Relaxed structures from a DFT study of Si on C's site near the interface of Al2O3 on 4H-SiC(0001)

They can include metastable forms and reference structures, such as a clean host or a free molecule. Learned potentials proposed many of the starting structures, and made any amorphous part.

A periodic cell (Al50C74H4O81Si76, charge -1, net moment 1 μB), relaxed in r2SCAN:
285
Lattice="11.0974 0 0 -0.4268 11.0892 0 0.2194 0.2714 24.2736" pbc="T T T"
C 8.215 0.793 0.129
C 4.314 4.306 0.074
C 6.569 6.663 0.107
C 10.368 3.084 0.212
C 7.356 3.738 0.181
C 0.554 8.188 0.208
C 5.705 9.646 0.241
C 0.087 0.076 0.292
C 5.222 1.477 0.325
C 8.744 8.903 0.274
C 2.624 10.479 0.342
C 2.24 2.321 0.372
C 1.332 5.227 0.388
C 9.518 5.98 0.412
Si 3.971 9.074 0.694
Si 6.532 0.243 0.84
Si 8.642 2.515 0.774
Si 5.653 3.227 0.806
Si 7.77 5.454 0.843
Si 6.938 8.41 0.783
Si 0.485 1.829 0.88
C 3.682 7.157 0.899
Si 0.921 9.899 0.904
Si 9.032 10.681 0.864
Si 3.53 1.062 0.99
Si 2.672 4.04 0.981
Si 1.798 6.959 0.973
Si 9.983 7.694 0.988
Si 10.743 4.736 1.058
Si 4.575 6.394 2.427
C 8.609 2.531 2.721
C 5.618 3.233 2.725
C 7.779 5.482 2.749
C 6.953 8.495 2.726
C 6.486 0.311 2.756
C 3.464 1.115 2.835
C 0.481 1.8 2.78
C 2.575 4.007 2.845
C 9.857 7.727 2.846
C 3.857 9.316 2.754
C 0.909 9.942 2.796
C 9.041 10.691 2.766
C 10.723 4.747 2.892
C 1.632 7 2.859
Si 6.095 4.934 3.317
Si 1.758 0.575 3.419
Si 9.872 1.314 3.393
Si 6.904 2.024 3.364
Si 3.906 2.82 3.434
Si 9.009 4.24 3.417
Si 8.143 7.229 3.402
Si 5.215 8.221 3.433
Si 2.199 8.725 3.427
Si 10.299 9.456 3.425
Si 7.346 10.194 3.384
Si 4.324 10.96 3.402
Si 0.892 3.494 3.46
Si 2.82 5.729 3.538
Si -0.006 6.503 3.496
C 6.002 5.027 5.245
C 1.753 0.574 5.315
C 9.863 1.319 5.303
C 6.876 2.056 5.279
C 3.89 2.809 5.325
C 0.897 3.521 5.345
C 8.993 4.263 5.314
C 8.142 7.231 5.306
C 5.173 8.011 5.324
C 2.182 8.706 5.334
C 10.291 9.453 5.32
C 7.31 10.186 5.294
C 4.317 10.944 5.31
C 2.989 5.748 5.391
C 0.023 6.488 5.37
Si 6.451 0.329 5.915
Si 3.462 1.074 5.93
Si 0.471 1.796 5.944
Si 8.571 2.541 5.928
Si 5.602 3.298 5.909
Si 7.713 5.508 5.912
Si 4.731 6.263 5.899
Si 9.845 7.73 5.946
Si 6.877 8.472 5.943
Si 3.886 9.222 5.948
Si 0.902 9.936 5.941
Si 9.008 10.683 5.929
Si 2.598 4.017 5.974
Si 10.702 4.755 5.955
Si 1.729 6.992 5.982
C 6.441 0.32 7.808
C 3.456 1.067 7.819
C 0.473 1.794 7.831
C 8.565 2.54 7.822
C 5.604 3.296 7.806
C 10.706 4.751 7.839
C 7.722 5.506 7.805
C 4.74 6.247 7.808
C 9.852 7.729 7.825
C 6.869 8.462 7.83
C 3.881 9.204 7.842
C 0.9 9.928 7.831
C 9.002 10.681 7.819
C 2.604 4.014 7.852
C 1.742 6.975 7.86
Si 8.135 0.81 8.446
Si 5.17 1.563 8.426
Si 10.276 3.018 8.445
Si 4.321 4.52 8.445
Si 10.716 11.153 8.448
Si 2.182 2.29 8.463
Si 7.303 3.797 8.458
Si 1.317 5.242 8.475
Si 9.427 6.004 8.451
Si 6.448 6.731 8.459
Si 3.458 7.473 8.463
Si 0.461 8.203 8.47
Si 8.57 8.955 8.458
Si 5.591 9.688 8.472
Si 2.601 10.436 8.464
C 8.115 0.799 10.345
C 5.168 1.569 10.302
C 10.264 3 10.325
C 4.321 4.506 10.346
C 9.445 6.013 10.326
C 6.455 6.721 10.348
C 8.565 8.954 10.334
C 10.72 11.134 10.335
C 2.188 2.292 10.37
C 7.312 3.81 10.38
C 1.316 5.219 10.38
C 3.449 7.46 10.364
C 0.471 8.183 10.361
C 5.581 9.678 10.382
C 2.601 10.439 10.368
Si 0.465 1.778 10.918
Si 8.55 2.519 10.903
Si 5.611 3.281 10.935
Si 8.991 10.669 10.92
Si 6.401 0.319 10.986
Si 3.478 1.076 10.96
Si 2.615 4.015 10.953
Si 10.676 4.737 10.956
Si 7.771 5.555 11.04
Si 4.755 6.237 10.959
Si 1.741 6.936 10.971
Si 9.848 7.734 10.968
Si 6.865 8.439 11.011
Si 3.873 9.183 10.967
Si 0.9 9.901 10.966
H 0.489 1.735 12.394
O 10.557 4.647 12.538
H 4.723 6.205 12.451
O 6.19 0.396 12.626
O 3.619 1.154 12.636
O 8.442 2.453 12.569
O 5.594 3.184 12.609
O 2.765 4.01 12.634
O 1.817 6.883 12.632
O 9.739 7.891 12.621
O 6.9 8.299 12.611
O 3.766 9.273 12.619
O 0.89 9.706 12.611
O 9.069 10.734 12.556
O 7.972 5.714 12.67
Al 4.251 10.85 13.499
Al 3.998 2.87 13.564
Al 8.098 7.416 13.561
Al 6.889 2.31 13.732
Al 9.338 4.06 13.664
Al 2.01 8.472 13.673
Al 10.155 9.42 13.692
Al 9.568 1.023 13.778
Al 2.549 5.39 13.939
O 10.319 2.596 14.177
O 10.474 11.096 14.436
O 7.957 1.004 14.605
O 5.099 1.867 14.63
O 7.71 3.735 14.585
O 8.69 8.892 14.618
O 2.722 10.125 14.606
O 3.928 4.348 14.726
O 2.882 7.047 14.718
O 0.466 8.732 14.747
O 2.034 1.643 14.882
Al 1.097 11.016 14.873
O 1.254 4.516 14.955
O 9.737 5.204 15.034
Al 0.712 2.764 15.084
O 5.161 10.414 15.133
O 7.613 6.8 15.236
Al 7.923 5.107 15.715
Al 6.684 11.152 15.777
Al 0.11 5.459 15.957
Al 3.83 9.554 16.058
Al 8.15 8.364 16.224
Al 4.72 1.315 16.262
Al 4.425 4.339 16.414
Al 2.831 7.112 16.48
O 0.95 6.852 16.59
Al 0.364 8.58 16.562
O 0.607 10.602 16.613
O 11.005 2.326 16.675
O 6.208 4.335 16.755
O 4.525 7.951 16.812
O 2.292 8.818 16.798
O 6.386 1.349 16.885
O 7.387 9.995 16.883
O 3.998 2.718 17.107
O 9.715 8.458 17.137
O 3.497 11.028 17.063
O 3.236 5.477 17.231
O 8.861 5.011 17.301
Al 0.269 0.852 17.566
O 0.318 4.671 17.603
Al 6.851 2.909 17.695
O 7.291 7.408 17.7
Al 10.033 3.521 17.756
Al 1.933 10.291 17.897
O 8.533 2.566 18.062
Al 5.629 7.748 18.196
Al 8.634 6.427 18.342
O 1.874 0.943 18.418
Al 1.859 5.122 18.371
O 9.661 11.202 18.542
Al 3.234 2.068 18.565
O 0.588 9.067 18.666
Al 7.134 10.292 18.665
O 5.565 9.458 18.829
Al 9.892 9.047 18.989
O 2.323 3.502 19.152
O 10.598 2.645 19.283
O 6.157 3.428 19.348
O 2.857 9.637 19.284
O 4.587 1.177 19.399
Al 9.161 1.432 19.421
O 9.855 7.187 19.352
O 7.355 0.79 19.533
O 5.297 6.455 19.517
O 1.73 6.42 19.577
O 8.169 9.259 19.581
Al 4.334 10.479 19.561
O 8.122 5.497 19.747
Al 6.455 5.101 19.919
Al 1.706 8.342 19.928
Al 0.978 2.877 20.159
Al 5.932 1.992 20.441
Al 9.507 6.303 20.888
O 10.146 9.645 20.912
O 1.51 1.392 21.029
O 9.642 1.077 21.191
O 0.732 4.264 21.184
Al 4.427 6.843 21.161
O 2.983 7.828 21.163
O 4.465 10.399 21.303
Al 1.64 5.902 21.402
Al 8.462 9.202 21.401
O 3.454 5.314 21.509
O 1.299 9.485 21.49
Al 10.802 11.257 21.468
O 4.428 2.472 21.581
O 0.066 6.989 21.618
O 6.512 5.136 21.738
O 8.357 7.407 21.653
O 5.787 7.953 21.66
O 7.252 2.335 21.762
O 9.329 4.74 21.995
O 7.203 10.355 21.965
Al 2.954 1.456 22.127
Al 2.979 9.525 22.052
Al 8.277 0.904 22.387
Al 6.915 6.836 22.437
Al 7.721 3.965 22.479
Al 0.024 8.61 22.517
Al 5.6 9.596 22.535
Al 3.949 3.96 22.561
Al 10.921 4.26 22.742
O 0.35 0.343 23.138
O 9.393 9.149 23.118
O 2.726 11.081 23.089
O 2.555 2.837 23.154
O 1.257 5.368 23.219
O 4.014 8.909 23.257
H 5.405 1.711 23.506
H 9.801 6.319 23.599
Si 4.977 6.376 24.173

A periodic cell (Al50C74H4O81Si76, charge -2), relaxed in r2SCAN:
285
Lattice="11.0974 0 0 -0.4268 11.0892 0 0.2194 0.2714 24.2736" pbc="T T T"
C 8.204 0.78 0.138
C 4.314 4.301 0.136
C 6.563 6.654 0.114
C 10.352 3.081 0.24
C 7.344 3.728 0.19
C 0.54 8.167 0.215
C 5.661 9.626 0.209
C 0.064 0.102 0.296
C 5.215 1.473 0.338
C 8.732 8.904 0.274
C 2.235 2.318 0.384
C 1.313 5.217 0.402
C 9.505 5.973 0.427
C 2.635 10.469 0.353
Si 3.957 9.05 0.728
Si 6.516 0.23 0.828
Si 8.627 2.508 0.781
Si 5.646 3.223 0.827
Si 7.754 5.453 0.841
Si 6.92 8.39 0.761
Si 0.477 1.835 0.9
C 3.679 7.156 0.933
Si 0.901 9.897 0.865
Si 9.022 10.679 0.878
Si 3.525 1.061 1.003
Si 2.669 4.036 0.995
Si 1.789 6.949 0.988
Si 9.968 7.686 0.989
Si 10.727 4.731 1.074
Si 4.563 6.396 2.437
C 8.599 2.525 2.733
C 5.615 3.225 2.747
C 6.938 8.496 2.721
C 6.475 0.302 2.755
C 3.457 1.118 2.848
C 0.475 1.807 2.799
C 7.772 5.476 2.758
C 3.848 9.316 2.763
C 0.896 9.946 2.778
C 9.029 10.688 2.779
C 2.564 4.011 2.863
C 10.711 4.745 2.91
C 1.619 6.998 2.874
C 9.844 7.725 2.851
Si 6.084 4.935 3.315
Si 1.748 0.575 3.419
Si 9.865 1.312 3.399
Si 6.897 2.016 3.37
Si 3.899 2.823 3.443
Si 8.998 4.237 3.424
Si 8.13 7.225 3.398
Si 5.206 8.217 3.443
Si 2.184 8.725 3.422
Si 10.29 9.454 3.422
Si 7.335 10.188 3.385
Si 4.316 10.961 3.406
Si 0.884 3.498 3.473
Si -0.02 6.5 3.502
Si 2.814 5.732 3.553
C 1.747 0.571 5.319
C 9.857 1.316 5.31
C 6.87 2.05 5.288
C 3.883 2.808 5.336
C 8.984 4.259 5.324
C 5.993 5.025 5.251
C 8.133 7.23 5.308
C 5.168 8.012 5.335
C 2.175 8.706 5.334
C 10.286 9.451 5.32
C 7.303 10.183 5.299
C 4.311 10.942 5.316
C 0.89 3.52 5.358
C 2.981 5.747 5.406
C 0.014 6.486 5.378
Si 6.446 0.325 5.919
Si 3.456 1.072 5.932
Si 0.465 1.793 5.946
Si 8.565 2.537 5.932
Si 5.597 3.296 5.911
Si 7.704 5.506 5.914
Si 4.724 6.261 5.902
Si 9.836 7.728 5.945
Si 6.871 8.471 5.947
Si 3.879 9.221 5.949
Si 0.896 9.934 5.941
Si 9.003 10.68 5.928
Si 2.591 4.016 5.982
Si 10.694 4.753 5.96
Si 1.721 6.991 5.984
C 6.438 0.316 7.812
C 3.453 1.064 7.822
C 0.471 1.79 7.834
C 8.562 2.536 7.827
C 5.601 3.293 7.81
C 10.703 4.748 7.843
C 7.718 5.503 7.809
C 4.737 6.243 7.813
C 9.847 7.727 7.825
C 6.866 8.459 7.834
C 3.877 9.201 7.844
C 0.897 9.925 7.831
C 8.999 10.676 7.82
C 2.601 4.011 7.861
C 1.739 6.974 7.863
Si 8.133 0.805 8.446
Si 5.168 1.56 8.428
Si 10.274 3.015 8.446
Si 10.713 11.149 8.448
Si 2.18 2.286 8.466
Si 7.3 3.794 8.461
Si 4.319 4.516 8.45
Si 1.314 5.239 8.479
Si 9.424 6.001 8.451
Si 6.444 6.728 8.461
Si 3.456 7.469 8.464
Si 0.457 8.201 8.468
Si 8.567 8.951 8.459
Si 5.588 9.684 8.474
Si 2.599 10.432 8.464
C 8.117 0.792 10.345
C 5.168 1.564 10.302
C 10.266 2.995 10.323
C 9.445 6.008 10.323
C 6.453 6.718 10.349
C 8.566 8.949 10.335
C 10.721 11.13 10.333
C 2.189 2.286 10.373
C 7.311 3.805 10.383
C 4.322 4.501 10.352
C 1.316 5.215 10.383
C 3.45 7.457 10.364
C 0.47 8.181 10.356
C 5.582 9.674 10.384
C 2.602 10.433 10.365
Si 0.466 1.773 10.917
Si 8.554 2.513 10.901
Si 5.611 3.274 10.942
Si 8.994 10.664 10.921
Si 6.403 0.315 10.985
Si 3.479 1.068 10.958
Si 2.616 4.01 10.957
Si 10.676 4.732 10.955
Si 7.771 5.552 11.037
Si 4.754 6.233 10.961
Si 1.74 6.935 10.969
Si 9.85 7.728 10.965
Si 6.867 8.435 11.014
Si 3.874 9.18 10.969
Si 0.901 9.897 10.962
H 0.49 1.728 12.392
O 10.556 4.638 12.537
H 4.724 6.204 12.453
O 6.202 0.397 12.625
O 3.621 1.138 12.63
O 8.455 2.438 12.562
O 5.594 3.164 12.616
O 2.77 3.996 12.637
O 1.813 6.889 12.623
O 9.754 7.881 12.616
O 6.909 8.299 12.612
O 3.771 9.271 12.62
O 0.9 9.704 12.605
O 9.083 10.725 12.556
O 7.969 5.718 12.66
Al 4.267 10.854 13.517
Al 3.99 2.835 13.576
Al 8.106 7.406 13.56
Al 6.905 2.292 13.721
Al 9.357 4.036 13.673
Al 2.038 8.463 13.663
Al 10.181 9.405 13.689
Al 9.587 1.003 13.783
Al 2.57 5.358 13.951
O 10.339 2.574 14.173
O 10.495 11.081 14.438
O 7.972 0.992 14.595
O 5.089 1.815 14.626
O 7.728 3.719 14.562
O 8.716 8.876 14.607
O 2.748 10.113 14.614
O 3.945 4.313 14.731
O 2.903 7.022 14.695
O 0.502 8.734 14.74
O 2.059 1.63 14.855
O 1.268 4.494 14.947
Al 1.12 10.997 14.875
O 9.756 5.17 15.041
Al 0.731 2.743 15.081
O 5.191 10.392 15.126
O 7.643 6.773 15.214
Al 7.923 5.08 15.716
Al 6.703 11.143 15.773
Al 0.127 5.44 15.956
Al 3.872 9.529 16.059
Al 8.202 8.361 16.226
Al 4.738 1.3 16.281
Al 4.46 4.316 16.421
Al 2.868 7.086 16.456
O 0.973 6.839 16.561
Al 0.394 8.569 16.555
O 0.654 10.593 16.616
O 11.044 2.298 16.668
O 6.247 4.283 16.71
O 4.561 7.932 16.744
O 2.325 8.789 16.816
O 6.407 1.336 16.878
O 7.429 10.001 16.864
O 4.008 2.698 17.119
O 9.769 8.49 17.118
O 3.531 10.997 17.075
O 3.238 5.443 17.19
O 8.863 4.972 17.303
Al 0.304 0.837 17.585
O 0.339 4.647 17.59
O 7.37 7.441 17.638
Al 6.892 2.889 17.705
Al 10.057 3.491 17.755
Al 1.966 10.276 17.901
O 8.574 2.517 18.049
Al 5.676 7.693 18.139
Al 1.897 5.062 18.348
O 1.915 0.912 18.432
Al 8.603 6.379 18.355
O 9.702 11.157 18.53
Al 3.259 2.054 18.596
Al 7.134 10.274 18.64
O 0.619 9.022 18.668
O 5.565 9.446 18.771
Al 9.899 9.022 18.998
O 2.337 3.481 19.17
O 5.408 6.34 19.201
O 10.645 2.599 19.262
O 6.188 3.4 19.33
O 9.83 7.16 19.338
O 2.875 9.589 19.307
O 4.608 1.161 19.415
Al 9.203 1.375 19.42
O 7.375 0.768 19.515
O 1.749 6.367 19.53
O 8.158 9.244 19.561
Al 4.361 10.453 19.555
Al 1.799 8.175 19.734
O 8.118 5.453 19.766
Al 6.405 5.116 19.898
Al 0.987 2.862 20.192
Al 5.967 1.999 20.441
Al 9.438 6.289 20.892
O 10.129 9.562 20.889
O 1.576 1.409 21.052
O 9.695 1.01 21.159
O 0.702 4.258 21.194
O 2.676 7.894 21.28
O 4.42 10.438 21.306
Al 1.576 5.913 21.415
Al 8.437 9.179 21.38
Al -0.182 11.156 21.523
O 4.448 2.559 21.576
O 0.014 6.976 21.602
O 5.718 8.028 21.603
O 6.481 5.095 21.727
O 3.339 5.444 21.654
O 8.275 7.393 21.656
O 1.148 9.806 21.744
O 7.285 2.31 21.761
O 9.307 4.728 22.016
O 7.208 10.366 21.958
Al 3.008 1.54 22.139
Al 4.134 7.163 22.058
Al 2.865 9.661 22.053
Al 8.349 0.894 22.378
Al 6.775 6.829 22.394
Al 7.696 3.964 22.476
Al -0.009 8.577 22.509
Al 5.594 9.637 22.49
Al 3.962 4.056 22.581
Al 10.889 4.24 22.758
O 9.392 9.161 23.117
O 2.817 11.178 23.128
O 11.26 0.59 23.166
O 2.565 2.887 23.178
O 1.169 5.386 23.249
O 3.921 8.827 23.152
H 5.396 1.73 23.518
H 9.785 6.302 23.613
Si 4.969 6.366 24.141

A periodic cell (Al50C74H4O81Si76, charge +2), relaxed in HSE06:
285
Lattice="11.0974 0 0 -0.4268 11.0892 0 0.2194 0.2714 24.2736" pbc="T T T"
C 8.171 0.779 0.12
C 4.261 4.359 0.067
C 6.527 6.65 0.129
C 3.393 7.523 0.145
C 10.318 3.061 0.219
C 7.306 3.725 0.203
C 0.424 8.188 0.202
C 8.675 8.896 0.246
C 5.583 9.607 0.168
C 2.58 10.459 0.244
C 0.054 0.066 0.275
C 5.168 1.489 0.315
C 2.204 2.312 0.351
C 1.282 5.209 0.355
C 9.457 5.959 0.432
Si 4.728 6.146 0.383
Si 6.484 0.244 0.793
Si 8.601 2.5 0.778
Si 5.603 3.244 0.798
Si 1.688 6.987 0.832
Si 6.895 8.393 0.765
Si 9 10.666 0.847
Si 0.45 1.814 0.872
Si 7.722 5.426 0.863
Si 3.92 9.194 0.868
Si 0.872 9.874 0.873
Si 3.478 1.051 0.968
Si 2.626 4.029 0.972
Si 10.698 4.713 1.043
Si 9.906 7.683 0.982
Si 4.673 6.274 2.577
C 6.465 0.281 2.722
C 8.589 2.512 2.725
C 5.572 3.243 2.736
C 6.966 8.489 2.707
C 3.456 1.047 2.819
C 0.469 1.765 2.772
C 2.553 3.944 2.838
C 7.723 5.478 2.776
C 1.743 6.958 2.761
C 9.879 7.698 2.842
C 3.875 9.227 2.761
C 0.92 9.901 2.773
C 9.041 10.67 2.751
C 10.714 4.724 2.881
Si 1.746 0.533 3.424
Si 9.87 1.284 3.402
Si 6.908 1.981 3.378
Si 9.019 4.201 3.448
Si 8.167 7.214 3.432
Si 2.192 8.678 3.43
Si 10.306 9.433 3.425
Si 7.361 10.185 3.386
Si 4.334 10.929 3.419
Si 3.881 2.756 3.458
Si 0.869 3.444 3.47
Si 6.209 4.771 3.537
Si 0.031 6.461 3.472
Si 5.291 8.177 3.475
Si 2.817 5.614 3.56
C 1.753 0.542 5.31
C 9.863 1.295 5.298
C 6.874 2.021 5.277
C 3.89 2.767 5.333
C 0.9 3.49 5.342
C 9.001 4.238 5.322
C 6.033 4.966 5.339
C 0.052 6.462 5.34
C 8.153 7.207 5.314
C 5.19 7.977 5.333
C 2.192 8.671 5.318
C 10.298 9.432 5.309
C 7.314 10.16 5.283
C 4.321 10.902 5.302
C 3.002 5.708 5.388
Si 6.455 0.292 5.932
Si 3.456 1.033 5.948
Si 8.576 2.512 5.947
Si 4.735 6.236 5.944
Si 9.867 7.712 5.949
Si 0.906 9.908 5.95
Si 9.015 10.66 5.938
Si 0.472 1.765 5.958
Si 5.594 3.231 5.97
Si 2.598 3.975 5.998
Si 10.72 4.732 5.966
Si 7.751 5.492 5.971
Si 1.741 6.967 5.995
Si 6.895 8.452 5.969
Si 3.887 9.189 5.966
C 6.446 0.294 7.807
C 3.463 1.038 7.821
C 0.481 1.77 7.831
C 8.57 2.517 7.822
C 5.61 3.262 7.83
C 10.717 4.733 7.836
C 7.739 5.487 7.827
C 4.749 6.222 7.819
C 9.868 7.707 7.815
C 6.881 8.44 7.833
C 3.887 9.178 7.84
C 0.91 9.901 7.826
C 9.009 10.658 7.813
C 2.611 3.988 7.857
C 1.755 6.95 7.856
Si 5.174 1.53 8.45
Si 8.142 0.787 8.457
Si 2.19 2.264 8.479
Si 10.284 2.997 8.454
Si 7.316 3.774 8.48
Si 4.325 4.493 8.466
Si 1.327 5.22 8.489
Si 9.446 5.989 8.468
Si 6.461 6.713 8.478
Si 3.464 7.451 8.48
Si 0.472 8.181 8.479
Si 8.585 8.935 8.465
Si 5.598 9.664 8.483
Si 2.607 10.412 8.48
Si 10.724 11.129 8.454
C 8.118 0.783 10.343
C 5.177 1.55 10.309
C 10.271 2.985 10.323
C 4.33 4.49 10.347
C 9.459 6.005 10.326
C 6.464 6.705 10.349
C 8.576 8.94 10.33
C 10.73 11.116 10.328
C 2.199 2.276 10.375
C 7.324 3.8 10.38
C 1.328 5.204 10.38
C 3.458 7.442 10.365
C 0.483 8.164 10.359
C 5.586 9.655 10.374
C 2.61 10.425 10.372
Si 0.473 1.76 10.918
Si 8.555 2.504 10.914
Si 5.625 3.266 10.937
Si 9 10.659 10.923
Si 6.405 0.293 10.994
Si 3.491 1.064 10.981
Si 2.627 4.002 10.966
Si 10.686 4.725 10.955
Si 7.786 5.548 11.049
Si 4.765 6.221 10.964
Si 1.753 6.92 10.984
Si 9.859 7.725 10.979
Si 6.876 8.425 11.01
Si 3.879 9.166 10.974
Si 0.907 9.882 10.971
H 0.496 1.716 12.39
O 10.57 4.662 12.531
H 4.738 6.195 12.452
O 9.08 10.744 12.549
O 6.177 0.339 12.616
O 3.64 1.156 12.649
O 8.437 2.448 12.566
O 5.617 3.197 12.6
O 2.786 4.019 12.637
O 1.838 6.874 12.638
O 9.751 7.902 12.623
O 6.908 8.294 12.602
O 3.758 9.258 12.619
O 0.892 9.682 12.608
O 7.992 5.728 12.667
Al 4.249 10.829 13.486
Al 4.028 2.913 13.572
Al 8.114 7.438 13.561
Al 9.374 4.092 13.68
Al 2.011 8.486 13.69
Al 10.176 9.437 13.703
Al 9.575 1.043 13.764
Al 6.914 2.373 13.766
Al 2.561 5.426 13.943
O 10.341 2.613 14.136
O 10.493 11.12 14.413
O 7.966 1.036 14.603
O 5.158 1.967 14.641
O 7.753 3.779 14.589
O 8.699 8.92 14.611
O 2.72 10.142 14.607
O 3.943 4.404 14.727
O 2.88 7.091 14.728
O 0.48 8.761 14.78
O 2.041 1.686 14.882
Al 1.105 11.064 14.875
O 1.274 4.555 14.958
Al 0.718 2.807 15.06
O 9.777 5.225 15.055
O 5.143 10.489 15.147
O 7.64 6.83 15.24
Al 7.962 5.148 15.719
Al 6.691 11.189 15.774
Al 0.15 5.496 15.976
Al 3.822 9.624 16.072
Al 4.752 1.374 16.242
Al 8.158 8.393 16.212
Al 4.453 4.4 16.411
Al 2.852 7.168 16.484
O 10.962 2.398 16.633
O 0.988 6.892 16.634
Al 0.388 8.621 16.601
O 0.597 10.685 16.618
O 6.239 4.389 16.753
O 4.539 8.016 16.808
O 6.409 1.381 16.895
O 2.321 8.887 16.87
O 7.376 10.023 16.888
O 3.477 11.126 17.043
O 4.062 2.78 17.121
O 9.714 8.466 17.139
O 8.888 5.067 17.312
O 3.266 5.543 17.262
Al 0.238 0.951 17.55
O 0.347 4.707 17.63
Al 6.86 2.954 17.668
Al 10.037 3.575 17.74
O 7.309 7.461 17.709
Al 1.919 10.459 17.863
O 8.534 2.622 18.072
Al 5.643 7.791 18.174
Al 8.662 6.489 18.338
O 1.84 1.123 18.379
Al 1.881 5.175 18.39
O 9.67 11.233 18.543
Al 3.285 2.126 18.556
O 0.581 9.078 18.609
Al 7.129 10.327 18.664
Al 9.898 9.082 18.94
O 5.554 9.49 18.87
O 10.62 2.635 19.238
O 2.386 3.567 19.195
O 6.184 3.457 19.345
O 4.614 1.198 19.447
Al 9.157 1.471 19.385
O 9.837 7.254 19.401
O 2.673 10.04 19.382
O 5.386 6.454 19.484
O 7.372 0.82 19.558
O 8.205 9.334 19.6
Al 4.309 10.485 19.623
O 1.689 6.435 19.671
O 8.161 5.516 19.751
Al 1.777 8.407 19.796
Al 6.503 5.111 19.904
Al 1.017 2.833 20.083
Al 5.947 2.027 20.41
O 3.402 8.136 20.527
Al 9.449 6.296 20.889
O 1.5 1.363 21.037
Al 4.421 6.878 20.981
O 10.217 9.701 20.985
O 9.611 1.161 21.203
O 0.692 4.168 21.188
Al 1.495 5.812 21.401
Al 8.525 9.209 21.385
O 4.52 10.341 21.401
Al 11.147 0.274 21.484
O 1.367 9.049 21.484
O 4.397 2.522 21.58
O 3.417 5.478 21.585
O 8.298 7.427 21.646
O 6.469 5.149 21.75
O 11.018 6.827 21.737
O 7.193 2.336 21.793
O 5.686 7.854 21.864
Al 3.022 9.367 21.931
O 9.249 4.697 22.019
O 7.264 10.353 21.97
Al 2.971 1.42 22.099
Al 8.249 0.941 22.362
Al 3.895 4.013 22.535
Al 7.659 3.955 22.491
Al 6.924 6.791 22.473
Al -0.016 8.532 22.491
Al 5.74 9.591 22.455
Al 10.843 4.202 22.715
O 2.759 10.954 23.027
O 0.392 0.309 23.142
O 3.436 8.124 23.068
O 9.349 9.124 23.133
O 2.575 2.778 23.171
O 1.231 5.245 23.224
H 5.353 1.758 23.494
H 9.732 6.28 23.617
